Computed values

* CdHgSTe (space group P3m1), -0.8% biaxial strain in the (0001) plane: Stillinger-Weber (force field) lowest optical phonon at the zone centre (negative if imaginary) 55.83 cm⁻¹
* wurtzite InN, +3% biaxial strain in the (0001) plane: PBE+D3 lowest optical phonon at the zone centre (negative if imaginary) 81.44 cm⁻¹